Computed values

S3ScTm [R32] / r²SCAN (remark: 4f moments left out) / net magnetic moment: 0.00 μB/atom
F2O7P2V3 [P-3m1] / r²SCAN+U / net magnetic moment: 0.00 μB/atom